Calculated properties

La₈RhPt₅ [I-4] by r²SCAN => formation enthalpy -1.05 eV atom⁻¹
Bi₂CuF₁₁ [P-1] by r2SCAN+U => formation enthalpy -1.99 eV atom⁻¹
K₃LiPa₃S₈ [R-3m] by r2SCAN+rVV10 => formation enthalpy -1.75 eV atom⁻¹
BaRu₂Ge₂ [Fddd] by r²SCAN => formation enthalpy -0.54 eV atom⁻¹
Sc₄MnRh₅ [P4/mmm] by r²SCAN => formation enthalpy -0.95 eV atom⁻¹
Ca₃Ni₄Cu₂ [C2/m] by r²SCAN => formation enthalpy -0.10 eV atom⁻¹
La₃Pt₇Ga₄ [C2/m] by r²SCAN => formation enthalpy -1.05 eV atom⁻¹
NbRhZn [P63/mmc] by r²SCAN => formation enthalpy -0.41 eV atom⁻¹
Fr₅CuO₂Te [P4/mmm] by r2SCAN+rVV10 => formation enthalpy -1.15 eV atom⁻¹
La₃YIn [Cmcm] by r²SCAN => formation enthalpy -0.25 eV atom⁻¹
V₈Al₄C₃N [P-3m1] by r²SCAN => formation enthalpy -0.66 eV atom⁻¹
BaBi(CO₃)₂ [C2/c] by r²SCAN => formation enthalpy -1.82 eV atom⁻¹
V3Co4Zn [P4/mmm] by r²SCAN => formation enthalpy -0.11 eV atom⁻¹
LaAcAs₂ [R-3m] by r2SCAN+rVV10 => formation enthalpy -1.80 eV atom⁻¹
PbInSnBr₅ [C2/c] by r2SCAN+rVV10 => formation enthalpy -0.82 eV atom⁻¹
Gd₃CuSnS₇ [P6₃] by r²SCAN => formation enthalpy -1.65 eV atom⁻¹
Ni₅Ir₄ [I4/mmm] by r²SCAN => formation enthalpy 0.06 eV atom⁻¹
LiBa₂GaO₄ [P2₁/m] by r²SCAN => formation enthalpy -2.56 eV atom⁻¹
Sc₃Ni₂Ga₃ [P-62m] by r²SCAN => formation enthalpy -0.61 eV atom⁻¹
V₂Co₃Al [Cmmm] by r²SCAN => formation enthalpy -0.29 eV atom⁻¹
Li2YPuO6 [R-3] by r²SCAN => formation enthalpy -2.74 eV atom⁻¹
LaRhPdSbAs [P4/nmm] by r²SCAN => formation enthalpy -1.07 eV atom⁻¹
LuAlO₃ [P6₃/mmc] by r²SCAN => formation enthalpy -3.53 eV atom⁻¹
TaCrB₃ [Cmcm] by r²SCAN => formation enthalpy -0.60 eV atom⁻¹
Y₃Zn₂Al₄ [C2/m] by r²SCAN => formation enthalpy -0.53 eV atom⁻¹
CsAgSe [Cmcm] by r2SCAN+rVV10 => formation enthalpy -0.80 eV atom⁻¹
Ac2UAs2N2 [C2/m] by r²SCAN => formation enthalpy -1.67 eV atom⁻¹
Mg₂NiAu [P4/mmm] by r²SCAN => formation enthalpy -0.33 eV atom⁻¹
Ca₃Pt₄In₇ [C2/m] by r²SCAN => formation enthalpy -0.75 eV atom⁻¹
C₁₄H₁₆N₂O₅S [P-1] by r2SCAN+rVV10 => formation enthalpy -0.31 eV atom⁻¹
RuV3S6 [P6322] by r²SCAN => formation enthalpy -1.01 eV atom⁻¹
Y₅SiTe₄ [I4/m] by r2SCAN+rVV10 => formation enthalpy -1.51 eV atom⁻¹